Simulation summary

We ran one-shot HSE06 on r²SCAN+rVV10 orbitals and geometries on an isolated slab with 6 metal-atom layers built from bulk P21/c HfO₂ in the (1̄11) orientation (bare, doped with 1 Ti for Hf per 44 Å² cell, dopants in the second cation layer) (remark: not checked against measurements) and found that its solution energy (taking up rutile TiO2 and giving off monoclinic HfO2) is 0.407 eV per Ti.